Simulation summary

BEEF-vdW gives ThFeAsN in #129 a total magnetic moment per atom of 0.00 μ_B/atom. r2SCAN gives NiCoCr$_4$S$_8$ in #216 a shear modulus of 41 GPa and a modulus of elasticity in tension of 106 GPa. r2SCAN predicts that B4 Pa1 V1 in Pbam, #55 has a density ρ of 8.76 g/cm3, a decomposition energy ΔE$_d$ (compound minus competing phases) of -35 meV/atom, an E$_{coh}$ of 6.72 eV/atom and an electronic density of states at the Fermi level N(E$_F$) of 0.30 per eV per atom. r²SCAN+rVV10 gives MoPd4 in R-3m a shear modulus of 57 GPa and a modulus of elasticity in tension of 157 GPa.